Simulation summary

1. CaB2C2 (I4/mcm, #140): r2SCAN meta-GGA magnitude of e²qQ/h at the B site 2.61 MHz, highest B NQR frequency 1.31 MHz, V_zz(C) 2.49 ×10²¹ V/m², asymmetry parameter of the electric field gradient at C 0.05
2. Ca12Pd6Bi (Im-3): r2SCAN meta-GGA magnitude of e²qQ/h at the Pd site 99.6 MHz, highest Pd NQR frequency 29.0 MHz, V_zz(Bi) 0.00 ×10²¹ V/m²
3. MgSb2F8 (C2/m, #12): r²SCAN+rVV10 magnitude of e²qQ/h at the Sb site 332 MHz, highest Sb NQR frequency 91.1 MHz
4. KLi(NH2)2 (Pnma, #62): r²SCAN+rVV10 magnitude of e²qQ/h at the Li site 0.047 MHz, highest Li NQR frequency 0.024 MHz
5. NbMn2Pd9 (P4/mmm, #123): r2SCAN meta-GGA magnitude of e²qQ/h at the Mn site 4.08 MHz, highest Mn NQR frequency 1.22 MHz
6. Cs2RbTl3Cl6 (C2/m, #12): r²SCAN+rVV10 magnitude of e²qQ/h at the Rb site 7.05 MHz, highest Rb NQR frequency 3.65 MHz
7. La6CrO12 (R-3, #148): r2SCAN meta-GGA magnitude of e²qQ/h at the Cr site 4.80 MHz, highest Cr NQR frequency 2.40 MHz
8. CaPdZnGe2 (I-4m2, #119): r2SCAN meta-GGA magnitude of e²qQ/h at the Zn site 2.17 MHz, highest Zn NQR frequency 0.651 MHz, V_zz(Ge) 3.67 ×10²¹ V/m², asymmetry parameter of the electric field gradient at Ge 0.26, magnitude of e²qQ/h at the Ge site 17.4 MHz, highest Ge NQR frequency 2.88 MHz